Crystal & Space group & Case & Method & Remark & Result \\
\hline
Nd₃MnAlS₇ & P6₃ & - & r²SCAN and HSE06 & signs depend on the cell's orientation & piezoelectric strain coefficient d14 -1.1 pC/N; piezoelectric strain coefficient d15 1.4 pC/N; piezoelectric strain coefficient d31 14.3 pC/N; piezoelectric strain coefficient d33 -41.8 pC/N \\
HfZr₂C₃ & P3̄m1 & - & r²SCAN & - & average frequency weighted by the Hf partial VDOS 156 cm^-1; average frequency weighted by the Zr partial VDOS 220 cm^-1; average frequency weighted by the C partial VDOS 540 cm^-1 \\
Sn₃GeO₅ & P2₁ & mobile electrons & HSE06 + spin-orbit coupling & - & S at carrier concentration 1e+18 cm⁻³ and T = 600 K -624 μV/K; S at carrier concentration 1e+19 cm⁻³ and T = 600 K -426 μV/K; S at carrier concentration 1e+20 cm⁻³ and T = 600 K -236 μV/K; S at carrier concentration 1e+21 cm⁻³ and T = 600 K -96 μV/K \\
Pb3TiO5 & P21 & - & r²SCAN & - & frequency ω of the strongest infrared-active mode 617 cm^-1; intensity of the strongest infrared line 1706 km/mol; total infrared intensity 9027 km/mol; maximum polar LO phonon wavenumber 777 cm^-1 \\